SrCaO2 (R-3m), calculated at 300 K by r2SCAN → median free path (heat carriers) 32 nm, median speed (heat carriers) 3.4 km/s, median lifetime (heat carriers) 8.3 ps
Yb2Ge2O7 (Fd-3m), at 600 K by r2SCAN → median free path (heat carriers) 24 nm, median speed (heat carriers) 3.4 km/s, median lifetime (heat carriers) 7.6 ps
Ba2Sc2O5 (Ima2), calculated at 600 K by r2SCAN → median free path (heat carriers) 19 nm, median speed (heat carriers) 2.9 km/s, median lifetime (heat carriers) 6.0 ps
GaCrF6 (R-3), calculated at 300 K by r²SCAN+U → median free path (heat carriers) 31 nm, median speed (heat carriers) 3.5 km/s, median lifetime (heat carriers) 8.3 ps
cubic Ho2O3, calculated at 600 K by r2SCAN → median free path (heat carriers) 69 nm, median speed (heat carriers) 2.6 km/s, median lifetime (heat carriers) 22 ps
MnPSe3 (C2/m), at 600 K by r²SCAN+rVV10 → median free path (heat carriers) 22 nm, median speed (heat carriers) 2.2 km/s, median lifetime (heat carriers) 9.0 ps
MnTe2S6 (C2/m), calculated at 300 K by r²SCAN+rVV10 → median free path (heat carriers) 21 nm, median speed (heat carriers) 2.4 km/s, median lifetime (heat carriers) 8.0 ps
KLuS2 (R-3m), calculated at 300 K by r2SCAN → median free path (heat carriers) 28 nm, median speed (heat carriers) 2.2 km/s, median lifetime (heat carriers) 12 ps
omega-Hf, calculated at 600 K by r2SCAN → median free path (heat carriers) 13 nm, median speed (heat carriers) 2.0 km/s, median lifetime (heat carriers) 6.7 ps
triple perovskite Ba3CoTa2O9, calculated at 600 K by r²SCAN+U → median free path (heat carriers) 9.2 nm, median speed (heat carriers) 2.6 km/s, median lifetime (heat carriers) 3.6 ps
KYP4O12 (C2/c), calculated at 300 K by r2SCAN → median free path (heat carriers) 4.7 nm, median speed (heat carriers) 2.4 km/s, median lifetime (heat carriers) 2.0 ps
MgSe (R3m), calculated at 300 K by r²SCAN+rVV10 → median free path (heat carriers) 79 nm, median speed (heat carriers) 2.3 km/s, median lifetime (heat carriers) 32 ps